When an ordered monolayer of the carboxylic acid C5H10O2 (R-COOH → RCOO* + H*, R = butyl, H* on a surface anion) on bare rutile TiO2(110) (2.61 molecules per nm², 1 per cell) is calculated with rev-vdW-DF2 (remark: this kind of calculation missed its lab check; sensitive to the slab's thickness; such tilts were far too large), the chain tilt angle from the surface normal is 85 °. When an ordered monolayer of the phosphonic acid C10H6F17O3P (R-PO(OH)2 → RPO3H* + H*, R = 1H,1H,2H,2H-perfluorodecyl, H* on a surface anion) on bare tetragonal SrTiO3(001), SrO-ended (coverage 1.65 molecules nm⁻², 1 per surface cell) is calculated with rev-vdW-DF2 (remark: this kind of calculation missed its lab check; such tilts were far too large; protons moved, so the layer isn't quite the equation's product), the chain tilt angle from the surface normal is 74 °. We ran rev-vdW-DF2 on an ordered monolayer of the carboxylic acid C5H10O2 (R-COOH → RCOO* + ½ H2, R = butyl) on bare Ru(10-10) (4.36 molecules per nm², 1 per cell) (remark: this kind of calculation missed its lab check; such tilts were far too large) and found that its chain tilt angle from the surface normal is 47 °. When an ordered monolayer of the amine C8H19N (R-NH2 → RNH2*, R = octyl) on bare (100)-oriented MgO surface (coverage 3.79 molecules nm⁻², 1 per surface cell) is calculated with rev-vdW-DF2 (remark: this kind of calculation missed its lab check; such tilts were far too large), the chain tilt angle from the surface normal is 50 °.